Simulation summary

Ca₂Ir [Fm3̄m] by DFT (r2SCAN) -> density 5.643 g/cm³, mean NN distance 2.964 Å, cell length a 6.844 Å, Ir-site bond length averaged over the 8 nearest neighbours 2.964 Å